Simulation summary

Formula	Space group	System	Functional	Remark	Result	experiment
bcc niobium (110) surface	-	terminated by Nb over Nb	r2SCAN	-	surface energy γ 2.21 J/m^2	Nb (Im-3m): mean surface energy 2.21 J/m² (at melting point, in vacuum, zero creep)
calcite-type ScBO3	R-3c	Mg on Sc's site	r2SCAN with HSE06 band edges	further charges may be stable	E_ZPL (electron capture, initial charge 0) 4.99 eV; dFC (electron capture, initial charge state 0) 1.32 eV; average phonon energy for electron capture in charge state 0 91 meV; lower-bound Huang-Rhys factor for capture of an electron by the defect with charge 0 14.4; classical nonradiative multiphonon (NMP) barrier for electron capture in charge state 0 2.57 eV; emission maximum assuming radiative electron capture by a center of charge 0 3.67 eV	-
BaC2	C2/c	(31-1) surface, ending in BaC2 over BaC2	r2SCAN	-	occupied surface-state energy referenced to the valence band top 0.47 eV; isotropic part of the surface stress tensor (positive for tension) 0.1 N/m	-
B-tantalum pentoxide	-	palladium in an interstitial position (Pd_i), in the growth that favours it most	r2SCAN with HSE06 band edges	further charges may be stable	defect formation energy at the valence band maximum (q = +4) -6.68 eV; defect formation energy at the valence band maximum (q = +3) -4.80 eV; defect formation energy at the valence band maximum (q = +2) -2.65 eV; defect formation energy at the valence band maximum (q = +1) 0.01 eV; defect formation energy at the valence band maximum (q = 0) 2.85 eV	-
kesterite silver zinc tin sulfide	-	tin on the zinc site (Sn_Zn), in the growth that favours it most	r2SCAN with HSE06 band edges	further charges may be stable	defect formation energy at the valence band maximum (q = +2) -0.87 eV; defect formation energy at the valence band maximum (q = +1) 0.03 eV; defect formation energy at the valence band maximum (q = 0) 1.05 eV	-
Ca11Al14O32	C2	interstitial oxygen (O_i)	r2SCAN with HSE06 band edges	-	(+/0) donor level above the valence band 0.60 eV; (+/0) donor level below the conduction band 4.30 eV; (0/-) acceptor level above the valence band 2.60 eV; (0/-) acceptor level below the conduction band 2.30 eV; (-/2-) double acceptor level above the valence band 3.25 eV; (-/2-) double acceptor level below the conduction band 1.65 eV	-
YGaS3	Ama2	sulfur vacancy (V_S), site 4b at 0.25 0.07 0.71	r2SCAN+rVV10 with HSE06 band edges	-	zero-phonon transition energy for hole capture by the q = 0 defect 1.61 eV; Franck–Condon relaxation energy on hole trapping by the 0 charge state 1.30 eV; average vibrational quantum for hole capture by a center of charge 0 18 meV; Huang–Rhys factor (lower bound) for hole capture in the 0 charge state 71.5; classical barrier height Eb for nonradiative h⁺ capture at q = 0 0.02 eV	-
C14H12Ag2N2O4	C2/c	-	r2SCAN+rVV10	-	exfoliation energy per unit area 14.1 meV/Å²; exfoliation energy 13 meV atom⁻¹; monolayer ionization energy 4.58 eV; electron affinity (EA) of a single layer 2.44 eV; geometric thickness of one layer (without vdW radii) 14.39 Å	-
beta-gallium oxide	C2/m	oxygen–indium defect pair (O_i–In_Ga)	r2SCAN	-	metastable (0/-) acceptor level above the valence band 2.12 eV; metastable (-/2-) double acceptor level above the valence band 2.17 eV	-
diamond (carbon)	-	nitrogen–arsenic defect pair (N_C–As_C)	r2SCAN	-	lowest energy found relative to the nearest-neighbour configuration for defects 2.52 Å apart in charge state +2 0.34 eV; lowest energy found relative to the nearest-neighbour configuration for defects 2.95 Å apart in charge state +2 0.20 eV; lowest energy found relative to the nearest-neighbour configuration for defects 3.56 Å apart in charge state +2 0.07 eV	-
SrRh2O6 (0001) surface	P-31m	terminated by a half-occupied layer of Sr over 3 O	r2SCAN	-	displacement of surface strontium atoms away from the middle of the slab -0.53 Å	-
Zr5CN4 (10-11) surface	R-3m	terminated by a half-occupied layer of Zr over N, Zr, N, Zr and C	r2SCAN	-	electron work function 3.53 eV	-
alpha-quartz SiO2	P3221	C on O's site next to Zr on Si's site	PBE0	-	association energy for C_O (q = 0) + Zr_Si (q = 0) -> (C_O-Zr_Si) (q = 0) (energy cost of separating the pair) -0.53 eV	-
InAl2P3	Cc	(101) surface, ending in P over InAl2P, from the bulk band edges	r2SCAN	-	ionization potential (IP) 5.77 eV	-
ScAs3S6	P21/m	-	r2SCAN+rVV10	-	hull distance 63 meV atom⁻¹; E_coh 3.81 eV/atom; mass density 3.57 g/cm^3	-
Ca2CrVO7	Cm	(31-1) surface, ending in half a plane of O over O, O, half a plane of O and CaCr, from the bulk band edges	r2SCAN+U	-	electron affinity χ 4.78 eV	-
α-tungsten trioxide	P4/nmm	-	r2SCAN	-	ΔEf -2.30 eV/atom	WO3 (P21/c): formation enthalpy -200 kcal/mol
monoclinic hafnium oxide	P21/c	fluorine–carbon defect pair (F_i–C_O)	HSE06	the host may rearrange around C_O–F_i(-1); C_O–F_i can rearrange into a lower defect; F_i can rearrange into a lower defect	association energy for C_O (q = 0) + F_i (q = -1) -> (C_O-F_i) (q = -1) (energy cost of separating the pair) 1.49 eV	-
InAl2As3	Cc	hydrogen in an interstitial position (H_i), in the growth that favours it most	r2SCAN+rVV10 with HSE06 band edges	-	defect formation energy at the valence band maximum (q = +1) 1.10 eV; defect formation energy at the valence band maximum (q = 0) 2.73 eV; defect formation energy at the valence band maximum (q = -1) 2.95 eV	-
Ba4HfRu3O12 (10-11) surface	R-3m	terminated by Hf over Ba, from the bulk band edges	HSE06	-	electron affinity χ 3.43 eV	-
Cs2GeCl6 (cesium hexachlorogermanate)	Fm-3m	fluorine replacing chlorine (F_Cl), in the growth that favours it most	r2SCAN+rVV10 with HSE06 band edges	-	defect formation energy with EF halfway between the VBM and CBM 0.14 eV	-
Cu5Cr2O10	P-1	-	r2SCAN	-	ΔEf -1.21 eV/atom	-
Y2Si3O3N4 melilite	-	neutral silicon vacancy (V_Si), site 4e at 0.36 0.86 0.05, Si-rich	r2SCAN	-	change in total magnetic moment 0.0 Bohr magnetons	-
Li2HfF6 (lithium hexafluorohafnate)	P-31m	scandium replacing hafnium (Sc_Hf)	HSE06	further charges may be stable	(0/-) acceptor level above the valence band 1.34 eV; (0/-) acceptor level below the conduction band 8.56 eV	-
Ca4InGe4 (001) surface	C2/c	terminated by a half-occupied layer of In over Ca	r2SCAN	-	surface energy γ 0.87 J/m^2	-
TlPt2Se3	P-3m1	oxygen replacing selenium (O_Se)	r2SCAN with HSE06 band edges	-	(0/-) acceptor level above the valence band 0.92 eV; (0/-) acceptor level below the conduction band 0.07 eV; (-/2-) double acceptor level above the valence band 0.94 eV; (-/2-) double acceptor level below the conduction band 0.05 eV	-
double perovskite lanthanum magnesium titanate	-	niobium replacing titanium (Nb_Ti)	r2SCAN with HSE06 band edges	further charges may be stable	unpaired electron number in the q = +1 state 0.00; unpaired electron number in the q = 0 state 1	-
Ta2Si (ditantalum silicide)	I4/mcm	(110) facet, terminated by 2 Ta over Ta and, on the other side, terminated by Ta over 2 Si	r2SCAN	-	mean surface excess energy per unit area 3.06 J/m^2; mean tensile surface stress τ (in-plane average) 1.4 N/m	-
CuAl2-type diiron boride (100) surface	-	terminated by a half-occupied layer of B over Fe	r2SCAN	-	isotropic part of the surface stress tensor (positive for tension) 1.6 N/m	-
Pd3Te4	C2/m	-	r2SCAN	-	calculated band gap with SOC 0.00 eV	Pd1.5Te2 (alloy): band gap 0 eV (a metal, no gap)
YNi4As2	P42/mnm	dilute limit of Ir doping	r2SCAN	it replaces Ni	solution energy at the solubility limit 0.21 eV; relaxation volume ΔV_rel 4.9 Å³ per solute atom	-
LiRuCl2F4	P-421m	-	r2SCAN+rVV10	-	calculated Eg 1.25 eV	-